Calculated properties

polar orthorhombic (Pca21) Hf0.5Zr0.5O2 with Li on 6.25% of the cation sites and compensating vacancies on 4.69% of the O sites, σ = 0, Hf15Zr15Li2O61 SQS (one configuration), monodomain, direction 1 = longest axis, direction 3 = +P defined from the fluorite structure by HSE06 (remark: not checked against measurements; the polar phase is strongly distorted) → second-order elastic constant C44 70 GPa, second-order elastic constant C55 58 GPa, second-order elastic constant C66 77 GPa
C2/m β-Ga2O3 with 2.5% Ta substitution on the Ga sublattice (9.5×10²⁰ dopants/cm³), ordered array of neutral impurities, 6 nearest-neighbor O, pure host's r2SCAN lattice, local symmetry C_s, spin-orbit coupling neglected by TASK on r²SCAN geometries (remark: not checked against measurements) → Ta character of the CBM 3.5 %, E_c(minority spin) − E_c(majority spin) -0.011 eV